Computed values

With r²SCAN, we obtain for Pd2AuTl (#221) a density of states within about 0.4 eV of the Fermi level of 0.411 states/eV per atom. With HSEsol, we obtain for NbHfPt2S8 (#12) a density of states within about 0.4 eV of the Fermi level of 0.183 states/eV per atom. Calculations on Hf3NbO8 (#115) (-2.25% biaxial (001) strain at constant perpendicular cell length) with r²SCAN (remark: doubtful: the average over energy may be far from the value at the Fermi level itself, and can even change the other way) yield a density of states within about 0.4 eV of the Fermi level of 0.311 states/eV per atom. Calculations on Sn2Si4C5Ge (#25) with r2SCAN+SOC yield a density of states within about 0.4 eV of the Fermi level of 0.056 states/eV per atom. With LDA, we obtain for NiGe2P3 (#8) (in the NiSi2P3 lattice) a density of states within about 0.4 eV of the Fermi level of 0.248 states/eV per atom. Calculations on C3Te2 (Cmce) (at 8 GPa) with r2SCAN+D3(BJ) yield a density of states within about 0.4 eV of the Fermi level of 0.378 states/eV per atom. Calculations on Rh6Zn3Al2Ga (Cmmm) with HSE06 yield a density of states within about 0.4 eV of the Fermi level of 0.222 states/eV per atom. With r²SCAN, we obtain for BaCaCu8Sb4 (#12) a density of states within about 0.4 eV of the Fermi level of 0.356 states/eV per atom. With PBEsol, we obtain for MnRh4Au (#2) a density of states within about 0.4 eV of the Fermi level of 1.298 states/eV per atom, a highest zone-centre vibration of the computed cell of 231.0 cm⁻¹ and a largest spin moment on one atom of 3.148 μB. Calculations on CuCoBr2I2 (#1) with r²SCAN yield a density of states within about 0.4 eV of the Fermi level of 0.831 states/eV per atom, a shear modulus (Hill average) of 4.48 GPa, a Young's modulus (Hill average) of 11.43 GPa, a largest spin moment on one atom of 2.510 μB, a Poisson's ratio (Hill average) of 0.277 and a longitudinal speed of sound in a polycrystal of 1.785 km/s. With PBEsol, we obtain for Ti2Co3NiAl10 (#38) ([010] axis strained uniaxially by +1.6%) a density of states within about 0.4 eV of the Fermi level of 0.475 states/eV per atom, an energy relative to the unstrained cell of 2.544 meV/atom and a uniaxial stress, positive in tension of 3.541 GPa. With r2SCAN+rVV10, we obtain for TiNb2MoS8 (Imm2) a density of states within about 0.4 eV of the Fermi level of 0.614 states/eV per atom.